Computed values

Compound & Case & Method & Remark & Integral formation energy per adsorbate at 4.8 nm⁻², CH$_4$(g)/H$_2$(g) references [eV] & Integral formation energy per adsorbate at 7.2 nm⁻², CH$_4$(g)/H$_2$(g) references [eV] \\
\hline
atomic C overlayer on the Si-terminated (112) plane of WSi$_2$ with tetragonal crystal structure & 1.24 nm² surface supercell & optB88-vdW//rev-vdW-DF2 & not checked against measurements; the surface itself rearranges; lies above a mixture of thinner and denser layers in rev-vdW-DF2 & 2.15 & 2.16 \\